DFT results

Calculations on the Langmuir–Hinshelwood step cyclo[CCH2CH2CHCHCH2CH2CH](a) + O(a) → cyclo[CCCH2CH2CHCHCH2CH2](a) + OH(a) over Ru(0001) with optB88-vdW//rev-vdW-DF2 (remark: the same calculation in rev-vdW-DF2 missed its lab check) yield an activation barrier from the separately adsorbed reactants of 1.13 eV. With rev-vdW-DF2, we obtain for H transfer from adsorbed HCOOH to adsorbed acac, giving Hacac* + HCOO*, on Mo(321) (Hacac: acetylacetone (enol), acac: acetylacetonate) (remark: this method missed its lab check; the barrier may be too low, as DFT didn't follow the whole path) an activation barrier from the separately adsorbed reactants of 0.95 eV.